Simulation summary

Calculations on MnSSe (space group R3m) with r2SCAN+rVV10 yield a Curie Weiss temperature of 78 K. With r2SCAN+rVV10, we obtain for C8H20Cl3NPd (space group Immm) a mean Bader basin volume (N) of 7.3 Å³, a mean Bader basin volume (H) of 6.3 Å³, a mean Bader basin volume (Pd) of 20.7 Å³, a mean Bader basin volume (C) of 8.9 Å³ and a mean Bader basin volume (Cl) of 30.4 Å³. With DFT-r2SCAN, we obtain for FeRhSi (space group P4/nmm) a mean interband ε2 from 800 to 2500 nm of 31. With r2SCAN shifted to the HSE06 gap, we obtain for BiO₆Sr₂Y (space group C2/m) an onset of direct absorption at 1 per μm of 4.28 eV, a calculated onset above band gap of 0.56 eV, an onset of direct absorption at 10 per μm of 4.49 eV, a direct absorption at 589 nm of 0.00 per μm and an efficiency of an ideal solar cell 0.5 μm thick by direct absorption of 0.0 %.